First-principles data

* BN (space group No. 216), primary B recoil, bonded to 4 N, 184-atom cell at 0 K, kicked along [0.27 -0.77 1], 48° from pointing at a bonded neighbour, on a line that passes 0.6 Å from the B atom 2.5 Å ahead: r2SCAN molecular dynamics maximum kinetic energy of any atom other than the PKA at a recoil energy of 11.9 eV 1.6 eV, maximum kinetic energy of any atom other than the PKA at a recoil energy of 14.3 eV 1.6 eV, maximum kinetic energy of any atom other than the PKA at a recoil energy of 17.2 eV 1.8 eV, maximum kinetic energy of any atom other than the PKA at a recoil energy of 20.6 eV 4.1 eV, maximum kinetic energy of any atom other than the PKA at a recoil energy of 24.8 eV 2.2 eV, maximum kinetic energy of any atom other than the PKA at a recoil energy of 27.1 eV 5.0 eV
* MoS2, primary Mo recoil, 2H polytype, bonded to 6 S, 150-atom cell at 0 K, at r2SCAN+rVV10's lattice, kicked about 3° off [-1010], 38° from pointing at a bonded neighbour, on a line that passes 1.5 Å from the S atom 1.9 Å ahead: r2SCAN molecular dynamics maximum kinetic energy of any atom other than the PKA at a recoil energy of 6.91 eV 1.2 eV, maximum kinetic energy of any atom other than the PKA at a recoil energy of 11.9 eV 2.6 eV, maximum kinetic energy of any atom other than the PKA at a recoil energy of 17.2 eV 4.1 eV, maximum kinetic energy of any atom other than the PKA at a recoil energy of 20.6 eV 4.5 eV, maximum kinetic energy of any atom other than the PKA at a recoil energy of 24.8 eV 4.9 eV, maximum kinetic energy of any atom other than the PKA at a recoil energy of 29.7 eV 5.9 eV
* GaSb (space group No. 216), primary Ga recoil, bonded to 4 Sb, 144-atom cell at 0 K, kicked about 3° off [-1-1-1], 68° from pointing at a bonded neighbour, on a line that passes 2.3 Å from the Sb atom 4.5 Å ahead: r2SCAN molecular dynamics maximum kinetic energy of any atom other than the PKA at a recoil energy of 5.76 eV 1.7 eV, maximum kinetic energy of any atom other than the PKA at a recoil energy of 6.31 eV 0.2 eV, maximum kinetic energy of any atom other than the PKA at a recoil energy of 6.91 eV 0.2 eV
* AlF3, recoiling Al atom, α-AlF3 structure, bonded to 6 F, 176-atom cell at 0 K, kicked along [1 -0.81 -0.19 0.09], 38° from pointing at a bonded neighbour, on a line that passes 1.0 Å from the F atom 3.4 Å ahead: r2SCAN molecular dynamics maximum kinetic energy of any atom other than the PKA at a recoil energy of 35.7 eV 6.3 eV, maximum kinetic energy of any atom other than the PKA at a recoil energy of 39.1 eV 6.5 eV, maximum kinetic energy of any atom other than the PKA at a recoil energy of 42.8 eV 6.8 eV
* InGaZnO4, primary O recoil, layered, Ga/Zn-ordered structure, axes b < a < c, bonded to 2 Ga and 2 Zn, 182-atom cell at 0 K, kicked along [0.39 -1 -0.17], 62° from pointing at a bonded neighbour, on a line that passes 0.5 Å from the O atom 4.2 Å ahead: r2SCAN molecular dynamics (remark: may be off, as a trajectory didn't conserve energy well) maximum kinetic energy of any atom other than the PKA at a recoil energy of 14.3 eV 0.9 eV
* Si3N4, recoiling Si atom, β-Si3N4 structure, bonded to 4 N, 182-atom cell at 0 K, kicked along [-0.54 0.06 0.49 -1], 34° from pointing at a bonded neighbour, on a line that passes 0.3 Å from the Si atom 3.0 Å ahead: r2SCAN molecular dynamics maximum kinetic energy of any atom other than the PKA at a recoil energy of 88.7 eV 19.4 eV, maximum kinetic energy of any atom other than the PKA at a recoil energy of 97.2 eV 22.3 eV, maximum kinetic energy of any atom other than the PKA at a recoil energy of 106 eV 25.2 eV
* AlAs (space group No. 216), primary As recoil, bonded to 4 Al, 144-atom cell at 0 K, kicked along [-0.08 -1 -0.75], 33° from pointing at a bonded neighbour, on a line that passes 0.6 Å from the As atom 4.0 Å ahead: r2SCAN molecular dynamics maximum kinetic energy of any atom other than the PKA at a recoil energy of 6.91 eV 1.7 eV, maximum kinetic energy of any atom other than the PKA at a recoil energy of 8.29 eV 2.0 eV, maximum kinetic energy of any atom other than the PKA at a recoil energy of 9.95 eV 2.4 eV, maximum kinetic energy of any atom other than the PKA at a recoil energy of 11.9 eV 3.2 eV, maximum kinetic energy of any atom other than the PKA at a recoil energy of 14.3 eV 3.3 eV, maximum kinetic energy of any atom other than the PKA at a recoil energy of 17.2 eV 3.9 eV